| crystal | symmetry | case | theory | remark | valence band maximum below the vacuum level [eV] |
|---|---|---|---|---|---|
| SiSbTe3 | R-3, rhombohedral | nanosheet, 2 layers thick | HSE06+D3 | - | 5.08 |
| Ge2SeTe (010) | Cm, monoclinic | 10.1 Å thick film | hybrid DFT (HSE06) | - | 5.13 |
| Hf2S3Se | - | nanosheet | DFT (PBEsol) | - | 6.00 |
| rutile vanadium(IV) oxide (101) | P4_2/mnm, tetragonal | 4.8 Å thick film | HSE03 | doubtful | 6.12 |
| Al2NP | Cm | (010) surface, 6.9 Å film | DFT (r2SCAN) | - | 5.64 |
| AlInNSb (11-20) | P3m1, trigonal | 5.8 Å thick film | DFT (r2SCAN) | - | 4.88 |
| MgGa2Te4 | R-3m | sheet, 1 layer | HSE06+D3 | - | 4.91 |
| CoAuNa2O4 (010) | Amm2, orthorhombic | 9.0 Å thick film | HISS | not the ground state | 6.24 |
| ScLiSi2O6 clinopyroxene (001) | C2/c, monoclinic | 5.0 Å thick film | hybrid DFT (HSE06) | - | 7.25 |
| Mn2GeBr6 | C2/m, monoclinic | nanosheet, thickness 1 layer | HISS | - | 7.28 |
| AuCsTe (001) | Pmma, orthorhombic | 14.5 Å thick film | EV93 | - | 3.05 |
| Bi2S2Se | - | neutral Se vacancy in a sheet, 35-atom cell | hybrid DFT (HSE06) | - | 5.71 |
| Bi2Te2Se (010) | P2_1/m, monoclinic | 6.5 Å thick film | DFT (r2SCAN) | doubtful: the cell's symmetry or starting geometry may have kept it from a lower structure | 5.12 |
| Sr3SiO | Pnma | (100) surface, 14.1 Å film | DFT (r2SCAN) | - | 1.84 |
| SnGa2Te (110) | I-42d, tetragonal | 13.1 Å thick film | DFT (PBEsol) | - | 4.42 |
| Eu2PI (11-20) | R-3m, rhombohedral | 4.3 Å thick film | DFT (PBEsol) | - | 2.58 |